First-principles data

[r²SCAN] Na3BS3 [C2/c]: isochoric specific heat capacity (298 K) = 0.855 J/g·K
[r2SCAN+U] Mg2TaMoO6 [R3]: isochoric specific heat capacity (298 K) = 0.445 J/g·K
[r²SCAN] ErMoO4Cl [C2/m]: isochoric specific heat capacity (298 K) = 0.378 J/g·K
[r²SCAN] SrMn2AsP [I4mm]: isochoric specific heat capacity (298 K) = 0.385 J/g·K